With r²SCAN+rVV10, we obtain for the reaction O-H* + Ru(dmbd)(CO)3 → O-Ru(CO)3(dmbd·H)* (Ru(dmbd)(CO)3 = tricarbonyl(2,3-dimethylbutadiene)ruthenium) on beta-Si3N4 (0001) with 6.0 OH and 6.0 NH groups per nm² (lateral cell area: 1.50 nm²) (remark: this method missed its lab check on barriers; the saddle may be that of another motion; the slab has a lower form) an activation barrier from the adsorbed state of 1.23 eV and an apparent barrier (transition state vs. separated reactants) of 0.54 eV.
With ωB97M-V//ωB97X-D3(BJ), we obtain for the gas-phase dissociative electron attachment e⁻ + ZnMeI → ZnI + CH3⁻ (remark: not checked against measurements) a thermodynamic energy threshold E_thr at 0 K of 3.03 eV.
Calculations on cyclo[C(CHCH)CHCHCHCH]* + * → cyclo[C(CHC)CHCHCHCH]* + H* over Rh(111) with rev-vdW-DF2 (remark: this method missed its lab check) yield an energy barrier for the surface reaction from the adsorbed initial state of 0.55 eV.
With DD-PBE0, we obtain for interstitial O in a non-crystalline In-Ga-Zn mixed oxide (In:Ga:Zn = 1:4:1 by moles of metal) (at a site where it rests at charge 0 as a peroxide ion, with O bonded to Ga at 1.89 Å, In at 2.11 Å, and O bonded to Ga at 1.94 Å, Zn at 2.10 Å) (remark: a learned potential made the glass; not checked against measurements, and a related check on crystals missed; a single hole may be bound too weakly; one site in one model) an effective electron correlation energy (U) of -0.25 eV.